compound, symmetry, method, shortest distance from V to its first shell of neighbours [Å], longest distance from V to its first shell of neighbours [Å]
Mn3 Sn2 V3, No. 6, DFT (PBEsol), 2.260, 3.100
Nb1 O10 Ta1 V2, No. 6, DFT (PBE), 1.640, 1.990